Computed values

According to r2SCAN-D4//ωB97X-D3(BJ), the gas-phase dissociative electron attachment e⁻ + GeCl2(SMe2) → GeCl(SMe2)⁻ (as loosely held pieces) + Cl (remark: not checked against measurements) has a thermodynamic energy threshold E_thr at 0 K of 3.28 eV. According to PBE0-D3(BJ)//ωB97X-D3(BJ), SbCl(SH)⁺ formation from gas-phase SbCl2(SH) (e⁻ + SbCl2(SH) → SbCl(SH)⁺ + Cl + 2e⁻) (remark: not checked against measurements) has a thermodynamic energy threshold E_thr at 0 K of 11.12 eV. At the B2GP-PLYP-D3(BJ)//ωB97X-D3(BJ) level, the gas-phase dissociative electron attachment e⁻ + InMe2(dmp) → InMe(dmp) + CH3⁻ (dmp: 3-dimethylaminopropyl) (remark: not checked against measurements) shows a thermodynamic energy threshold E_thr at 0 K of 2.81 eV. According to ωB97M-V//ωB97X-D3(BJ), the gas-phase ion-pair formation e⁻ + BF3(thf) → BF2(thf)⁺ + F⁻ + e⁻ (thf: tetrahydrofuran) (remark: not checked against measurements) has a thermodynamic energy threshold E_thr at 0 K of 8.64 eV.